Calculated properties

Sr3Pd3Sb in Cmcm, No. 63 by r²SCAN => formation energy -0.75 eV atom⁻¹
BaCa5 in Cm, No. 8 by r²SCAN => Ba 5d partial density of states at the Fermi level per eV per Ba atom 0.69, Ca 3d partial density of states at the Fermi level per eV per Ca atom 0.30
Li3PaSn2Se6 in C2/m by r²SCAN => formation energy -1.14 eV atom⁻¹
CrPd5Cu4 in P4/mmm, No. 123 by r²SCAN => maximum local spin magnetic moment μ_spin within a sphere 3.32 Bohr magnetons
h-ZrRuP in P-62m by r²SCAN => unscreened plasma frequency 2.91 eV, Fermi velocity v_F (rms) 2.42 ×10⁵ m/s, ρ_0 × λ 15.7 ×10⁻¹⁶ Ω m², minimum plasma frequency 1.95 eV, ω_p,max 4.22 eV, ρ × λ (best axis) 7.65 ×10⁻¹⁶ Ω m²
vanadium diselenide in R-3m, No. 166 by r²SCAN+rVV10 => NN V–Se separation 2.49 Å
La2CoCu3Ge4 in P-4m2, No. 115 by r²SCAN => magnetic moment 0.00 μ_B/atom
Sr2Pd3Si2 in C2/m, No. 12 by r²SCAN => unscreened plasma frequency 3.27 eV, Fermi velocity v_F (rms) 6.22 ×10⁵ m/s, ρ_0 × λ 31.5 ×10⁻¹⁶ Ω m², minimum plasma frequency 0.84 eV, ω_p,max 5.13 eV, ρ × λ (best axis) 13.2 ×10⁻¹⁶ Ω m²